Compound & Symmetry & Case & Theory & Theoretical widest gap near the Fermi level [eV] & Theoretical gap between filled and empty levels [eV] \\
\hline
GdWO4Cl & C2/m & - & r²SCAN & 3.607 & 3.607 \\
InGaAl2S6 & C2/c & neutral In vacancy, 40-atom cell & HSE & 2.300 & 0.000 \\
RaBiO2I & C2/c & S substituting for O, 1 in 12 & optB86b-vdW & 2.777 & 2.777 \\
Cs1 H3 Li2 O3 & P2$_1$/m, no. 11 & - & RS-DDH & 7.913 & 7.913 \\